Compound; Symmetry; System; Functional; Result
Re5Si; Cmmm, #65; -; DFT (PBEsol); "calculated density 18.59 g/cm³; average nearest-neighbor distance 2.673 Å; length of lattice vector a 3.907 Å; cell length b 11.18 Å; lattice constant c 3.921 Å; avg. NN distance at the Si site (12 neighbors) 2.732 Å"
SnCuNi2; Amm2, #38; -; vdW-DF-cx; D(E) averaged from about 0.2 eV below to about 0.2 eV above E_F 0.632 states/eV per atom
VS3; Cmcm; on the lattice of NbS3; HSE06+D3(BJ); magnetic moment per atom 0.25 μB per atom
Nb6NiBi2; P-62m; on the lattice of Mn6NiBi2; hybrid DFT (HSE06); D(E) averaged from about 0.2 eV below to about 0.2 eV above E_F 0.593 states/eV per atom